DFT results

Compound	Symmetry	Theory	Elastic Debye temperature [K]
Cr12GaSn2	I4/m	MACE-MPA-0 (machine-learned potential)	456.7